Simulation summary

[DFT (PBEsol)] Al3Y (P63/mmc), randomly placed Al atoms on Y sites, 6.2 per 100 lattice sites, or 25% of the Y sites: typical spacing from one yttrium atom to the closest other yttrium atom = 4.06 Å, typical nearest-neighbor distance from Y to Al = 2.99 Å, typical spacing from one aluminum atom to the closest other aluminum atom = 2.76 Å